Simulation summary

Compound, Symmetry, Theory, Result
BiNaS3Sn, "P21/m, #11", r²SCAN shifted to the HSE06 gap with spin–orbit coupling, "refractive index in the long-wavelength limit 3.08; ion-clamped dielectric constant 9.49; real refractive index (589 nm) 3.63; long-wavelength refractive-index anisotropy 0.113; birefringence (λ = 589 nm) 0.452; E_onset (direct absorption, α = 1/μm) 1.60 eV"
Fr4KP4, "Cm, #8", r²SCAN+rVV10 shifted to the HSE06 gap, "refractive index in the long-wavelength limit 2.88; ion-clamped dielectric constant 8.28; real refractive index (589 nm) 2.59; long-wavelength refractive-index anisotropy 0.800; birefringence (λ = 589 nm) 0.411; E_onset (direct absorption, α = 1/μm) 0.77 eV"
Sr3MgGeN4, Pnna, r²SCAN shifted to the HSE06 gap, "refractive index in the long-wavelength limit 2.25; ion-clamped dielectric constant 5.06; real refractive index (589 nm) 2.37; long-wavelength refractive-index anisotropy 0.028; birefringence (λ = 589 nm) 0.027; E_onset (direct absorption, α = 1/μm) 3.00 eV"
NH4Ti(C2O4)2·2H2O, "P6422, #181", r²SCAN+U+rVV10 shifted to the HSE06 gap, refractive index in the long-wavelength limit 1.63; ion-clamped dielectric constant 2.65; real refractive index (589 nm) 1.68; long-wavelength refractive-index anisotropy 0.033; birefringence (λ = 589 nm) 0.010; Abbe number 9.0
Na3PuRh3S8, "R-3m, #166", r²SCAN shifted to the HSE06 gap, "refractive index in the long-wavelength limit 2.85; ion-clamped dielectric constant 8.14; real refractive index (589 nm) 3.33; long-wavelength refractive-index anisotropy 0.437; birefringence (λ = 589 nm) 0.681; E_onset (direct absorption, α = 1/μm) 2.14 eV"
Br2SiY2, "R-3m, #166", r²SCAN+rVV10 shifted to the HSE06 gap, "refractive index in the long-wavelength limit 3.52; ion-clamped dielectric constant 12.4; real refractive index (589 nm) 2.04; long-wavelength refractive-index anisotropy 1.197; birefringence (λ = 589 nm) 1.468; E_onset (direct absorption, α = 1/μm) 0.88 eV"
Ba4Cr2S9Ta, "P321, #150", r²SCAN shifted to the HSE06 gap, "refractive index in the long-wavelength limit 2.58; ion-clamped dielectric constant 6.68; real refractive index (589 nm) 2.61; long-wavelength refractive-index anisotropy 0.400; birefringence (λ = 589 nm) 0.069; E_onset (direct absorption, α = 1/μm) 1.70 eV"
C20H30Cl2MnN8O4, P-1, r²SCAN+rVV10 shifted to the HSE06 gap, "refractive index in the long-wavelength limit 1.69; ion-clamped dielectric constant 2.86; real refractive index (589 nm) 1.74; long-wavelength refractive-index anisotropy 0.309; birefringence (λ = 589 nm) 0.373; E_onset (direct absorption, α = 1/μm) 2.45 eV"
Cs5CuP2, "P63/mmc, #194", r²SCAN+rVV10 shifted to the HSE06 gap, "refractive index in the long-wavelength limit 2.56; ion-clamped dielectric constant 6.55; real refractive index (589 nm) 2.86; long-wavelength refractive-index anisotropy 0.285; birefringence (λ = 589 nm) 0.412; E_onset (direct absorption, α = 1/μm) 1.30 eV"
C7H4Ag3O5P, "P21/c, #14", r²SCAN+rVV10 shifted to the HSE06 gap, refractive index in the long-wavelength limit 1.96; ion-clamped dielectric constant 3.83; real refractive index (589 nm) 2.02; long-wavelength refractive-index anisotropy 0.241; birefringence (λ = 589 nm) 0.283; Abbe number 19
BiCuPdTe3, P212121, r²SCAN shifted to the HSE06 gap with spin–orbit coupling, "refractive index in the long-wavelength limit 5.52; ion-clamped dielectric constant 30.4; real refractive index (589 nm) 3.82; long-wavelength refractive-index anisotropy 0.486; birefringence (λ = 589 nm) 0.139; E_onset (direct absorption, α = 1/μm) 0.67 eV"
Ruddlesden–Popper Br7Cs3Pb2, -, r²SCAN shifted to the HSE06 gap with spin–orbit coupling, "refractive index in the long-wavelength limit 2.03; ion-clamped dielectric constant 4.14; real refractive index (589 nm) 2.20; long-wavelength refractive-index anisotropy 0.078; birefringence (λ = 589 nm) 0.109; E_onset (direct absorption, α = 1/μm) 1.61 eV"
HgLa2O8Os, "C2/m, #12", r²SCAN shifted to the HSE06 gap, "refractive index in the long-wavelength limit 2.59; ion-clamped dielectric constant 6.71; real refractive index (589 nm) 3.17; long-wavelength refractive-index anisotropy 0.261; birefringence (λ = 589 nm) 0.434; E_onset (direct absorption, α = 1/μm) 2.21 eV"
O3TeZn, "P21/c, #14", r²SCAN shifted to the HSE06 gap, refractive index in the long-wavelength limit 2.02; ion-clamped dielectric constant 4.06; real refractive index (589 nm) 2.07; long-wavelength refractive-index anisotropy 0.118; birefringence (λ = 589 nm) 0.128; Abbe number 24
F3K3O3Te, "R3, #146", r²SCAN shifted to the HSE06 gap, refractive index in the long-wavelength limit 1.55; ion-clamped dielectric constant 2.40; real refractive index (589 nm) 1.57; long-wavelength refractive-index anisotropy 0.017; birefringence (λ = 589 nm) 0.018; Abbe number 50
Ag2Br2ClNa, "Cmc21, #36", r²SCAN+rVV10 shifted to the HSE06 gap, refractive index in the long-wavelength limit 1.79; ion-clamped dielectric constant 3.20; real refractive index (589 nm) 1.84; long-wavelength refractive-index anisotropy 0.024; birefringence (λ = 589 nm) 0.029; Abbe number 21